F-43m phase of ZnTe with In-for-Zn substitution at 6.25% of the Zn positions (doping level 1.1×10²¹ cm⁻³), without spin-orbit coupling, r2SCAN+rVV10 cell size and shape kept as before doping, periodically spaced neutral dopants by LAK on r2SCAN geometries (remark: not checked against measurements; its carriers are neither clearly free nor bound) -> mean energy of the minority-spin In s level in the conduction band (above the valence band edge) 2.38 eV, bottom of the minority-spin In s level in the conduction band (above the valence band edge) 2.10 eV, top of the minority-spin In s level in the conduction band (above the valence band edge) 2.50 eV, filling of the minority-spin In s level in the conduction band 0.0 %, share on In of the minority-spin In s level in the conduction band 35 %